Calculated properties

Formula & Symmetry & System & Theory & Remark & Result \\
\hline
A15 SnNb3 (211) surface & No. 223 & - & r²SCAN & on (211), next to Nb & r2SCAN activation energy for CH4 dissociation from the gas phase 0.181 eV; activation barrier Ea for CH4(ads) dissociation calculated with the r2SCAN functional 0.48 eV; r2SCAN transition-state energy for CH4 dissociation 0.18 eV; r2SCAN energy of CH4 fragments coadsorbed on neighboring sites -1.03 eV \\
intermetallic SmPtGa4 (010) surface & No. 63 & - & r²SCAN & on (010), C next to Sm, H to Ga and Sm & r2SCAN activation energy for CH4 dissociation from the gas phase 0.895 eV; activation barrier Ea for CH4(ads) dissociation calculated with the r2SCAN functional 1.06 eV; r2SCAN transition-state energy for CH4 dissociation 0.90 eV \\
intermetallic Hf5Sn3 (10-10) surface & No. 193 & - & r²SCAN & on (10−10), next to Hf & r2SCAN activation energy for CH4 dissociation from the gas phase 0.341 eV; activation barrier Ea for CH4(ads) dissociation calculated with the r2SCAN functional 0.46 eV; r2SCAN transition-state energy for CH4 dissociation 0.34 eV \\
Hf3Ni5 & Cmcm & (001) surface & r²SCAN & on the Ni side of (001), C next to Hf, H to Hf and Ni & r2SCAN activation energy for CH4 dissociation from the gas phase 0.679 eV; r2SCAN transition-state energy for CH4 dissociation 0.68 eV \\
intermetallic LaY (10-12) surface & No. 194 & - & r²SCAN & on (10−12), next to La and Y & r2SCAN activation energy for CH4 dissociation from the gas phase 0.693 eV; r2SCAN transition-state energy for CH4 dissociation 0.69 eV; r2SCAN energy of CH4 fragments coadsorbed on neighboring sites -0.95 eV \\
intermetallic KAu4Sn2 (110) surface & No. 140 & - & r²SCAN & on (110), C next to Au and K, H to Au & r2SCAN activation energy for CH4 dissociation from the gas phase 1.959 eV; activation barrier Ea for CH4(ads) dissociation calculated with the r2SCAN functional 2.08 eV; r2SCAN transition-state energy for CH4 dissociation 1.96 eV; r2SCAN energy of CH4 fragments coadsorbed on neighboring sites 1.31 eV \\
magnesium zinc oxide (MgZn3O4) & No. 31 & (210) slab & r²SCAN & on (210), C next to Mg, H to O & r2SCAN activation energy for CH4 dissociation from the gas phase 0.58 eV; activation barrier Ea for CH4(ads) dissociation calculated with the r2SCAN functional 0.89 eV; r2SCAN transition-state energy for CH4 dissociation 0.58 eV; r2SCAN energy of CH4 fragments coadsorbed on neighboring sites 0.39 eV \\